First-principles data

crystal & space group & system & method & result \\
\hline
monoclinic Sc$_{5}$Nb$_{2}$O$_{12}$ & No. 12 & (100) biaxial strain, ε$_{∥}$ = -1.5%, ε$_{⊥}$ = 0 & DFT-PBEsol & electronic DOS in a window of about ±0.4 eV centered on the Fermi energy 0.056 states/eV per atom; strain energy per atom 6.460 meV per atom; average in-plane stress (σ$_{xx}$ + σ$_{yy}$)/2 (tensile > 0) -6.339 GPa \\
rhombohedral KICl$_{2}$ & No. 166 & - & hybrid DFT (HSE06) & E$_{f}$ -1.12 eV/atom \\